compound  symmetry  theory  magnetic moment [μ_B/atom]
IrTlGe4  I4/mcm  DFT-r2SCAN  0.00